First-principles data

We ran r2SCAN meta-GGA on Ba₂InHO₃ (Immm) and found that its volume is 16.4 Å3/atom.
When magnesium zinc telluride (MgZnTe₂) (P-4m2) is calculated with HSEsol, the volume is 30.4 Å3/atom.